Calculations on a neutral Br atom interacting with a neutral La atom in vacuum (lowest electronic state found, relative to the separate atoms) with scalar-relativistic CCSD(T) (remark: not checked against measurements) yield an interaction energy (1 Å apart) of 244.4 eV, an interaction energy (1.1 Å apart) of 167.5 eV, an interaction energy (1.2 Å apart) of 116.1 eV, an interaction energy (1.3 Å apart) of 80.53 eV, an interaction energy (1.5 Å apart) of 37.19 eV and an interaction energy (1.6 Å apart) of 24.48 eV.

Calculations on a neutral Y atom interacting with a neutral Re atom in vacuum (lowest electronic state found, relative to the separate atoms) with scalar-relativistic PBE0 (remark: not checked against measurements; lacks spin-orbit coupling, which matters here) yield an interaction energy (1.8 Å apart) of 1.436 eV, an interaction energy (2 Å apart) of -1.230 eV and an interaction energy (2.2 Å apart) of -2.127 eV.

With scalar-relativistic r2SCAN, we obtain for a neutral O atom interacting with a neutral S atom in vacuum (lowest electronic state found, relative to the separate atoms) (remark: not checked against measurements) an interaction energy (0.35 Å apart) of 864.3 eV, an interaction energy (0.4 Å apart) of 615.1 eV, an interaction energy (0.45 Å apart) of 453.2 eV, an interaction energy (0.5 Å apart) of 344.6 eV, an interaction energy (0.6 Å apart) of 212.9 eV and an interaction energy (0.7 Å apart) of 123.5 eV.

Calculations on an isolated pair of neutral O and Tl atoms (lowest electronic state found, relative to the separate atoms) with scalar-relativistic Hartree-Fock (remark: not checked against measurements; lacks spin-orbit coupling, which matters here) yield an interaction energy (1.4 Å apart) of 10.14 eV, an interaction energy (1.5 Å apart) of 5.512 eV, an interaction energy (1.6 Å apart) of 2.711 eV and an interaction energy (1.8 Å apart) of -0.010 eV.

With scalar-relativistic MP2, we obtain for a neutral Sn atom interacting with a neutral Xe atom in vacuum (lowest electronic state found, relative to the separate atoms) (remark: not checked against measurements) an interaction energy (2.4 Å apart) of 1.869 eV, an interaction energy (2.6 Å apart) of 0.786 eV, an interaction energy (2.8 Å apart) of 0.256 eV, an interaction energy (3 Å apart) of 0.012 eV and an interaction energy (3.25 Å apart) of -0.099 eV.

Calculations on an isolated pair of neutral Mn and La atoms (lowest electronic state found, relative to the separate atoms) with scalar-relativistic MP2 (remark: not checked against measurements; far from CCSD(T), as second order isn't enough) yield an interaction energy (1.2 Å apart) of 47.32 eV, an interaction energy (1.3 Å apart) of 26.32 eV, an interaction energy (1.4 Å apart) of 12.58 eV, an interaction energy (1.5 Å apart) of 3.356 eV and an interaction energy (1.6 Å apart) of -2.787 eV.

With scalar-relativistic MP2, we obtain for a neutral Fe atom interacting with a neutral Lu atom in vacuum (lowest electronic state found, relative to the separate atoms) (remark: not checked against measurements) an interaction energy (1.1 Å apart) of 64.29 eV.

Calculations on a neutral B atom interacting with a neutral I atom in vacuum (lowest electronic state found, relative to the separate atoms) with scalar-relativistic Hartree-Fock (remark: not checked against measurements; the basis may hold a barely bound electron too tightly) yield an interaction energy (0.15 Å apart) of 8760.8 eV.

With scalar-relativistic Hartree-Fock, we obtain for a neutral S atom interacting with a neutral Os atom in vacuum (lowest electronic state found, relative to the separate atoms) (remark: not checked against measurements) an interaction energy (0.3 Å apart) of 7136.8 eV, an interaction energy (0.35 Å apart) of 4782.1 eV, an interaction energy (0.4 Å apart) of 3315.0 eV, an interaction energy (0.45 Å apart) of 2341.3 eV, an interaction energy (0.5 Å apart) of 1684.1 eV and an interaction energy (0.6 Å apart) of 930.0 eV.

With scalar-relativistic MP2, we obtain for a neutral Cr atom interacting with a neutral Y atom in vacuum (lowest electronic state found, relative to the separate atoms) (remark: not checked against measurements; less sure, as one determinant describes the pair poorly; far from CCSD(T), as second order isn't enough) an interaction energy (1.6 Å apart) of 2.244 eV.

Calculations on a neutral Pd atom interacting with a neutral Au atom in vacuum (lowest electronic state found, relative to the separate atoms) with scalar-relativistic MP2 (remark: not checked against measurements) yield an interaction energy (0.4 Å apart) of 8117.8 eV, an interaction energy (1 Å apart) of 281.5 eV, an interaction energy (1.1 Å apart) of 179.7 eV, an interaction energy (1.2 Å apart) of 115.9 eV, an interaction energy (1.3 Å apart) of 75.31 eV and an interaction energy (1.4 Å apart) of 48.03 eV.

With scalar-relativistic ωB97M-V, we obtain for a neutral Cr atom interacting with a neutral Re atom in vacuum (lowest electronic state found, relative to the separate atoms) (remark: not checked against measurements) an interaction energy (0.7 Å apart) of 675.2 eV, an interaction energy (0.8 Å apart) of 376.7 eV and an interaction energy (0.9 Å apart) of 215.1 eV.